{"formula": "hexagonal BaNiSbH2", "sg": "P63/mmc", "xc": "r²SCAN", "nearest-neighbour bond length d(Ni–H) [Å]": 1.54, "nearest-neighbour bond length d(Ni–Sb) [Å]": 2.59, "nearest-neighbour bond length d(Ba–H) [Å]": 2.75}
{"formula": "orthorhombic WPt", "sg": "Amm2", "xc": "r²SCAN", "bulk resistivity times mean free path along the axis where the product is largest [×10⁻¹⁶ Ω m²]": 22.4}
{"formula": "tetragonal La2PtCuAs2O2", "sg": "P-4m2", "xc": "r²SCAN", "mean Bader charge on lanthanum atoms [e]": 2.00, "mean Bader charge on platinum atoms [e]": -0.64, "mean Bader charge on copper atoms [e]": 0.25, "mean Bader charge on arsenic atoms [e]": -0.46, "mean Bader charge on oxygen atoms [e]": -1.35}
{"formula": "Fr2NaTiF6", "sg": "C2/m", "xc": "r2SCAN+U", "magnetisation μ0M [T]": 0.064}